tristrontium diarsenide (Sr$_3$As$_2$) (No. 164), at the lattice parameters of Ca$_3$As$_2$ by HSE06 => calculated band-gap energy 1.1 eV
IrAgCu2 (P4/mmm) by r²SCAN => calculated band-gap energy 0.0 eV
Cd1 Ti5 (No. 10) by r²SCAN => calculated band-gap energy 0.0 eV
Cs2PdH6 (Fm-3m), at 3 GPa by PBEsol+D3(BJ) => calculated band-gap energy 2.9 eV